Computed values

cubic Fe3Ge in Fm-3m, #225, -1.2% uniaxial strain along [111]
functional: optB88-vdW
calculated VBM–CBM gap: 0.0 eV

monoclinic In2SeS in Cm, #8, +2% uniaxial strain along [010]
functional: LDA (VWN)
calculated VBM–CBM gap: 0.9 eV

rhombohedral LaLu3O6 in R3, #146, on the lattice of LaY3O6
functional: DFT (PBEsol)
calculated VBM–CBM gap: 3.8 eV

rhombohedral CsCaN3O6 in R3, #146
functional: r²SCAN0+SOC
calculated VBM–CBM gap: 5.8 eV